First-principles data

Ir4RuSc6 in Immm, No. 71 by r2SCAN+SOC => formation energy -0.95 eV atom⁻¹
PtIrBaS5O in P1, No. 1 by DFT-r2SCAN => average nearest-neighbor distance around S (CN = 2) 2.347 Å
YAg8 in I4/mmm, (110) surface, 6.2 Å film by rev-vdW-DF2 => density of states within about 0.2 eV of the Fermi energy 0.390 states/eV per atom
Zn8SeTe7 in P3m1, neutral Te vacancy (site 2 of 7), 48-atom cell, from the pure elements by SevenNet-0 (machine-learned potential) => E_f 2.68 eV
La5BaSb6 in C2/m, No. 12, (010) surface plane, 13.9-Å-thick slab by BLYP => density of states within about 0.2 eV of the Fermi energy 0.387 states/eV per atom
Al4PdIr2La in R-3m, No. 166, (10-10) surface plane, 6.1-Å-thick slab by PET-OMAD-S (machine-learned potential) => surface formation energy 1.65 J/m^2
Sr4RuO6 in R-3c by MVS => total magnetic moment per atom 0.18 μ_B/atom
BiCuBaTe3 in P21/m, No. 11, (010) surface plane, 13.2-Å-thick slab by WC (remark: doubtful: it includes the strain energy of another functional's geometry) => surface formation energy 0.46 J/m^2
SnPb3S3Se in R3m, No. 160, (11-20) surface plane, 4.2-Å-thick slab by DFT (LDA) => EA 3.58 eV
scheelite-type lithium scandium tetrafluoride, (001) surface plane, 5.0-Å-thick slab by r2SCAN+rVV10 => ionization potential 9.60 eV
Mn in Fm-3m, Cr substituting for Mn, 1 in 27 by DFT-PBEsol => density of states within about 0.4 eV of the Fermi energy 1.421 states/eV per atom
At2Br in C2, No. 5, 2D sheet, 2 layers thick by TASK => ionization potential 6.20 eV
AgNa2P in Cmcm, No. 63, Ca substituting for Na (Ca_{Na}), 1-in-16 replacement by MS1 (remark: doubtful: it includes the strain energy of another functional's geometry) => substitutional energy -0.44 eV
Sb4In2SeS7Cl2 in P1, No. 1 by PET-OMAD-S (machine-learned potential) => transverse acoustic velocity v_T in polycrystalline form 2.340 km/s, Debye temperature Θ_D from the average sound velocity 275.6 K
PdIr2Si2 in P4/mbm, No. 127, neutral Pd vacancy (V_{Pd}), supercell of 40 atoms by r2SCAN+SOC => density of states within about 0.4 eV of the Fermi energy 0.313 states/eV per atom
BiSr4Li4Sb3 in I4mm, No. 107 by DFT-PBEsol => bulk modulus B 35 GPa
ordered MoS1.25Se0.5Te0.25, neutral Se vacancy (V_{Se}) (site 2 of 2) in a sheet, supercell of 36 atoms by DFT-r2SCAN (remark: doubtful) => EA 4.39 eV
HfCaLi2F8 in I-4, No. 82, Cl substituting for F (Cl_{F}) (next to 1 Hf and 1 Li), 1-in-32 replacement by DFT-r2SCAN (remark: doubtful: the cell isn't fully relaxed) => substitutional energy 3.23 eV
Sc2SiSe in Cmcm, (001) surface, 5.6 Å film by DFT-PBEsol => surface formation energy 1.37 J/m^2
NiCuYBaO5 in P4mm, No. 99, Fe substituting for Cu (Fe_{Cu}), 1-in-4 replacement by DFT-HSE06 (remark: doubtful: it includes the strain energy of another functional's geometry) => substitutional energy -8.56 eV
MgAc2O4 in I4/mmm, neutral Ac vacancy, 35-atom cell, from the pure elements by MACE-MPA-0 (machine-learned potential) => E_f 8.59 eV
Cu3Zn in I4/mmm, Ga substituting for Zn, 1 in 9 by DFT-PBEsol => substitutional energy -0.19 eV
SnSrRb2Te4 in I-42m, No. 121 by SCAN+rVV10 (remark: doubtful) => orientationally averaged effective hole mass (harmonic average) 1.263 m0
Pt2Hf, (101)-oriented film, ~13 Å slab cut parallel to {301} of the tetragonal parent structure, with Pd occupying the outermost Pt sites by DFT-HSE06 => theoretical bandgap energy 0.00 eV
ordered HgSn0.5Si0.5As2 in I-4, No. 82, Li substituting for Hg (Li_{Hg}) (site 2 of 2), 1-in-8 replacement by r2SCAN+rVV10 => theoretical E_LUMO − E_HOMO 0.000 eV
Cu2MnGe in Cmcm, No. 63 by DFT-PBEsol => density of states within about 0.4 eV of the Fermi energy 0.506 states/eV per atom, DOS spin polarization near E_F -14.93 %, largest on-site spin moment 2.945 μ_B, E_mix (ref. Mn3Ge and Cu3Ge, both P63/mmc) 53.80 meV atom⁻¹
Cu5Au2Pd4 in C2/m, No. 12 by r2SCAN+SOC => formation energy -0.11 eV atom⁻¹
SnSi5C6 in P-4m2, No. 115, neutral C vacancy (V_{C}) (site 2 of 3), supercell of 48 atoms by DFT-PBEsol => theoretical E_LUMO − E_HOMO 0.000 eV
InBiSb2Ga2Te9 in Cm, No. 8 by rev-vdW-DF2 => average volume per atom 30.9 Å³ per atom
AuCaSr2 in Pnma, No. 62, (010) surface plane, 15.5-Å-thick slab by DFT-PBEsol => WF 2.55 eV
Al3Cu2Sr4 in C2/m, No. 12 by DFT-PBEsol => formation energy -0.14 eV atom⁻¹
AlNaSe2 in I-42d, No. 122, (110) surface plane, 9.4-Å-thick slab by PBEsol+D3 => ionization potential 5.42 eV